DFT results

According to rSCAN, SrGe2Te3 (P-3m1) has a harmonic mean of the directional hole effective masses of 0.275 m_0.